Within r²SCAN+U, Pd₂FeNa₃O₆ in P-1, no. 2 is found to have a field gradient Vzz (Fe) of 6.37 ×10²¹ V/m² and a field gradient's asymmetry (Fe) of 0.54.

Cr₂SiO₄ (chromous orthosilicate) in Fddd, no. 70 was studied in r²SCAN+U, where its field gradient Vzz (O) equals -5.42 ×10²¹ V/m², its field gradient's asymmetry (O) equals 0.54, its quadrupole coupling size (O) equals 3.35 MHz and its highest NQR line (O) equals 0.956 MHz.

Within r²SCAN+rVV10, Ba₅SiSb₂ in Pnma, no. 62 is found to have a field gradient Vzz (Si) of 1.83 ×10²¹ V/m², a field gradient's asymmetry (Si) of 0.66, a field gradient Vzz (Sb) of 4.42 ×10²¹ V/m², a field gradient's asymmetry (Sb) of 0.86, a quadrupole coupling size (Sb) of 58.0 MHz and a highest NQR line (Sb) of 15.7 MHz.

Nb₂TiTe₄Se₂ in R3m, no. 160 was studied in r²SCAN+rVV10, where its field gradient Vzz (Ti) equals -4.55 ×10²¹ V/m², its field gradient's asymmetry (Ti) equals 0.00, its quadrupole coupling size (Ti) equals 27.2 MHz and its highest NQR line (Ti) equals 5.82 MHz.

IrTi₂ in I4/mmm, no. 139 was studied in r²SCAN, where its field gradient Vzz (Ti) equals 1.66 ×10²¹ V/m², its field gradient's asymmetry (Ti) equals 0.00, its quadrupole coupling size (Ti) equals 9.89 MHz and its highest NQR line (Ti) equals 2.12 MHz.

Ni₂Y₅Te₂ in Cmcm, no. 63 was studied in r²SCAN+rVV10, where its field gradient Vzz (Te) equals 4.27 ×10²¹ V/m² and its field gradient's asymmetry (Te) equals 0.17.

MoTa₂Ti in P4/mmm, no. 123 was studied in r²SCAN, where its field gradient Vzz (Ti) equals 0.60 ×10²¹ V/m², its field gradient's asymmetry (Ti) equals 0.00, its quadrupole coupling size (Ti) equals 3.60 MHz, its highest NQR line (Ti) equals 0.772 MHz, its field gradient Vzz (Ta) equals 0.78 ×10²¹ V/m² and its field gradient's asymmetry (Ta) equals 0.00.

Within r²SCAN+rVV10, AlAu₂Ba₆ in Fmmm, no. 69 is found to have a field gradient Vzz (Al) of 0.42 ×10²¹ V/m², a field gradient's asymmetry (Al) of 0.25, a quadrupole coupling size (Al) of 1.50 MHz and a highest NQR line (Al) of 0.445 MHz.

Within r²SCAN+rVV10, Mg₃Se₂S in Cc, no. 9 is found to have a field gradient Vzz (S) of 0.40 ×10²¹ V/m², a field gradient's asymmetry (S) of 0.29, a quadrupole coupling size (S) of 0.673 MHz and a highest NQR line (S) of 0.341 MHz.

Rh5InGa4 in P4/mmm was studied in r²SCAN, where its field gradient Vzz (In) equals -6.00 ×10²¹ V/m², its field gradient's asymmetry (In) equals 0.00, its quadrupole coupling size (In) equals 112 MHz and its highest NQR line (In) equals 18.7 MHz.

Within r²SCAN, LaPt2In7 in I4/mmm is found to have a field gradient Vzz (La) of 1.75 ×10²¹ V/m², a field gradient's asymmetry (La) of 0.00, a quadrupole coupling size (La) of 8.69 MHz and a highest NQR line (La) of 1.86 MHz.

Within r²SCAN, CeHTe in P-6m2 is found to have a field gradient Vzz (H) of -0.33 ×10²¹ V/m², a field gradient's asymmetry (H) of 0.03, a quadrupole coupling size (H) of 0.023 MHz, a highest NQR line (H) of 0.017 MHz, a field gradient Vzz (Te) of 6.46 ×10²¹ V/m² and a field gradient's asymmetry (Te) of 0.06.

NH₅VSe₂O₇ in P2₁/m, no. 11 was studied in r²SCAN+U, where its field gradient Vzz (N) equals 0.71 ×10²¹ V/m², its field gradient's asymmetry (N) equals 0.82, its quadrupole coupling size (N) equals 0.350 MHz, its highest NQR line (N) equals 0.334 MHz, its field gradient Vzz (V) equals 7.44 ×10²¹ V/m² and its field gradient's asymmetry (V) equals 0.03.

CdKPS₄ in P2₁/m, no. 11 was studied in r²SCAN+rVV10, where its field gradient Vzz (P) equals 0.32 ×10²¹ V/m² and its field gradient's asymmetry (P) equals 0.62.

Within r²SCAN, Sc2RhAl8 in P4/mmm is found to have a field gradient Vzz (Sc) of -0.29 ×10²¹ V/m², a field gradient's asymmetry (Sc) of 0.00, a quadrupole coupling size (Sc) of 1.54 MHz and a highest NQR line (Sc) of 0.330 MHz.

Bi₆Ca₈Sr in R-3, no. 148 was studied in r²SCAN+rVV10, where its field gradient Vzz (Sr) equals 1.03 ×10²¹ V/m², its field gradient's asymmetry (Sr) equals 0.00, its quadrupole coupling size (Sr) equals 7.58 MHz, its highest NQR line (Sr) equals 1.26 MHz, its field gradient Vzz (Bi) equals 7.12 ×10²¹ V/m² and its field gradient's asymmetry (Bi) equals 0.85.

Within r²SCAN+rVV10, C₆H₁₃O₃PSe in Cc, no. 9 is found to have a field gradient Vzz (P) of -5.78 ×10²¹ V/m², a field gradient's asymmetry (P) of 0.47, a field gradient Vzz (Se) of -53.4 ×10²¹ V/m² and a field gradient's asymmetry (Se) of 0.44.

Within r²SCAN+U, MnBaKO₄ in Pnma, no. 62 is found to have a field gradient Vzz (K) of 0.90 ×10²¹ V/m², a field gradient's asymmetry (K) of 0.60, a quadrupole coupling size (K) of 1.31 MHz, a highest NQR line (K) of 0.693 MHz, a field gradient Vzz (Ba) of -10.3 ×10²¹ V/m² and a field gradient's asymmetry (Ba) of 0.73.

AlRu₃Ti₂ in P4/mmm, no. 123 was studied in r²SCAN, where its field gradient Vzz (Ti) equals 0.45 ×10²¹ V/m², its field gradient's asymmetry (Ti) equals 0.00, its quadrupole coupling size (Ti) equals 2.66 MHz, its highest NQR line (Ti) equals 0.571 MHz, its field gradient Vzz (Al) equals -0.74 ×10²¹ V/m² and its field gradient's asymmetry (Al) equals 0.00.

Cu₃ScLa in Cmcm, no. 63 was studied in r²SCAN, where its field gradient Vzz (La) equals 7.32 ×10²¹ V/m², its field gradient's asymmetry (La) equals 0.06, its quadrupole coupling size (La) equals 36.5 MHz, its highest NQR line (La) equals 7.81 MHz, its field gradient Vzz (Sc) equals -1.31 ×10²¹ V/m² and its field gradient's asymmetry (Sc) equals 0.18.

Within r²SCAN, Au₄CuBa₇ in Cm, no. 8 is found to have a field gradient Vzz (Cu) of -1.78 ×10²¹ V/m², a field gradient's asymmetry (Cu) of 0.15, a quadrupole coupling size (Cu) of 9.49 MHz and a highest NQR line (Cu) of 4.76 MHz.

Within r²SCAN+U, VGa₂CaO₆ in C2/c, no. 15 is found to have a field gradient Vzz (Ca) of 3.56 ×10²¹ V/m², a field gradient's asymmetry (Ca) of 0.51, a quadrupole coupling size (Ca) of 3.51 MHz, a highest NQR line (Ca) of 0.731 MHz, a field gradient Vzz (Ga) of -2.75 ×10²¹ V/m² and a field gradient's asymmetry (Ga) of 0.41.

Al₃Sc₂Ge in R-3m, no. 166 was studied in r²SCAN, where its field gradient Vzz (Sc) equals 0.05 ×10²¹ V/m², its field gradient's asymmetry (Sc) equals 0.00, its quadrupole coupling size (Sc) equals 0.261 MHz, its highest NQR line (Sc) equals 0.056 MHz, its field gradient Vzz (Al) equals 1.85 ×10²¹ V/m² and its field gradient's asymmetry (Al) equals 0.46.

AlFe₂O₄ in I-4m2, no. 119 was studied in r²SCAN+U, where its field gradient Vzz (Fe) equals 7.73 ×10²¹ V/m² and its field gradient's asymmetry (Fe) equals 0.17.